crystal; space group; case; theory; donor CTL below the CB minimum [eV]; defect acceptor level above the valence band edge [eV]; depth of the defect's deepest level from the nearer band edge [eV]
tetragonal SrHfO3; No. 140; interstitial chlorine (Cl_{i}); r²SCAN, against HSE06's band edges; 3.92; 1.84; 1.84